[DFT (PBE)] HfAlC2 (P4/mmm, #123): average volume per atom = 11.5 Å³/atom
[AM05] MgS (P63mc), -2.25% biaxial strain in the (11-20) plane: electron band mass = 0.26 m₀